Simulation summary

DFT (r2SCAN) predicts that LiBaSrBiSe (space group P63mc) has a formation energy of -1.54 eV/atom.

DFT (r2SCAN) gives the CaCuSb (10-12) surface (space group P6_3/mmc) an E_surf of 0.79 J/m^2.

r2SCAN+rVV10 gives InNb8P4Se8 (space group P-6m2) a ρ_calc of 6.14 g/cm^3, a cohesive energy of 5.39 eV/atom and a Fermi-level density of states of 0.359 per eV per atom.

DFT (r2SCAN) gives InAlCl4 (space group P2_1/c) a bulk modulus K of 10 GPa.

DFT (r2SCAN) gives La3Ta2N6 (space group I4/mmm) a ρ_calc of 8.57 g/cm^3, an energy above the convex hull of competing phases of -150 meV atom⁻¹, a cohesive energy of 6.77 eV/atom and a Fermi-level density of states of 0.16 per eV per atom.

HSE06 with spin-orbit coupling where it matters, over all directions gives KAcS2 (space group R-3m) (carriers: electrons) an average electron effective mass of 0.60 m₀.

DFT (r2SCAN) predicts that the BaMgO2 (150) surface (space group Cmcm) has an E_surf of 0.82 J/m^2.

DFT (r2SCAN) gives Nb4SiC2 (space group Cmcm) an atomic volume of 13.6 Å^3/atom.

r2SCANh gives Sr23AgW7TcO48 (space group P-1) a ρ_calc of 6.08 g/cm^3 and an energy above the convex hull of competing phases of 10 meV atom⁻¹.

the study of a defect (r2SCAN, against HSE06's band edges) predicts that a H(i) center in RbCuPdSe5 (space group P2_1/m) has a ΔE_form(H_i, q = +1) at the VBM of 0.46 eV and a mid-gap defect formation energy in the most favourable chemical-potential limit of 1.35 eV.

DFT (r2SCAN) predicts that K3Pd8Hg (space group P3m1) has a shear modulus G of 20 GPa and a Young's modulus (Y) of 54 GPa.

DFT (r2SCAN) gives the Cs8(NO2)(N3)7 (11-1) surface (space group Pc) an E_surf of 0.15 J/m^2.